At the r2SCAN level, platinum impurity at the CSL Σ5 (310)[001] symmetric tilt boundary in fcc rhodium (solute swapped for a Rh atom 0.6 Å from the plane of the boundary, one per 0.91 nm² of boundary area) (remark: this method missed its lab check) shows a solute binding energy relative to a substitutional site in bulk Rh, negative if bound of -0.15 eV.
According to PBEsol, Ti at the coherent interface of Rh(111) with Ru(0001) (one solute atom per 0.75 nm², matched at 1:1 surface cells, rotated by 0°, Ru strained by -0.6% and -0.6%) (remark: not checked against measurements; an idealized interface, with no sites tried inside the Ru) has an impurity segregation energy from substitutional solution in bulk rhodium, energetically most favourable site (negative if bound) of 0.12 eV.
At the PBEsol level, Al at the coincidence-site interface joining Rh(111) to TiN(001) (Γ = 1/1.00 atoms/nm², 16:11 interface supercell, twisted by 4.3°, TiN lattice strained 2.4% and -0.8%) (remark: not checked against measurements; an idealized interface, with no sites tried inside the TiN) shows an impurity segregation energy from substitutional solution in bulk rhodium, energetically most favourable site (negative if bound) of -0.16 eV.
According to PBEsol, Ta-segregated Rh(111)/wz-AlN(0001̄) coincidence interface, N-terminated (Γ = 1/0.75 atoms/nm², 4:3 interface supercell, twisted by 30°, AlN lattice strained -0.1% and -0.1%) (remark: not checked against measurements; an idealized interface, with no sites tried inside the AlN) has an impurity segregation energy from substitutional solution in bulk rhodium, energetically most favourable site (negative if bound) of -0.89 eV.
According to r2SCAN, indium at the coincidence-lattice interface of rhodium (111) with the aluminum-terminated (0001) face of α-phase Al₂O₃ (substitutional at the most loosely packed Rh site, 0.75 nm² per solute, 3:1 supercell matching, rotation 30°, in-plane strain in Al₂O₃ of -2.2% and -2.2%) (remark: not checked against measurements; an idealized interface, with no sites tried inside the Al2O3; the cell's two interfaces act on each other across the thin layer; a lower structure may exist; a lower, rearranged form isn't counted; the host has moments that may be an artifact) has a solute binding energy relative to a substitutional site in bulk Rh, negative if bound of -0.28 eV.
At the RPBE+D4 level, Ti at the coincidence interface of Rh(111) with two sheets of graphene (one solute atom per 0.81 nm², matched at 13:16 surface cells, rotated by 13.9°, graphene strained by -1.6% and -1.6%) (remark: not checked against measurements; an idealized interface, with no sites tried inside the graphene; its dispersion energy is unsure; its electronic state is unsure) shows an impurity segregation energy from substitutional solution in bulk rhodium, energetically most favourable site (negative if bound) of -0.50 eV.